According to HSEsol, NaLi2GaP2 [I-42d, no. 122] has an average volume per atom of 17.8 Å³/atom. At the r2SCAN meta-GGA level, Sr2ScOsO6 [P21/m] shows a calculated direct gap E_g^dir of 1.32 eV. According to DFT (PBE), TiVMn3 [P4/nmm, no. 129] has an enthalpy of formation of -0.17 eV/atom. At the r2SCAN meta-GGA level, Rb2SnH6 [Fm-3m, no. 225] shows a calculated density of 3.14 g/cc, an E_hull (compound itself excluded from the hull) of 79 meV atom⁻¹ and a cohesive energy of 2.15 eV/atom. At the DFT (PBEsol) level, spinel HgCr2O4 shows a magnetic moment of 0.00 μB per atom. At the r2SCAN+rVV10 level, Ba2Ag5BiTe6 [C2/m, no. 12] shows a calculated density of 7.02 g/cc, an E_hull (compound itself excluded from the hull) of 26 meV atom⁻¹ and a cohesive energy of 3.39 eV/atom. According to r2SCAN+D4, Sb(NH3)Cl7 [P1, no. 1] has an enthalpy of formation of -0.68 eV/atom. At the r2SCAN+U level, Mn2O3F [Amm2] shows a magnetic moment of 0.00 μB per atom.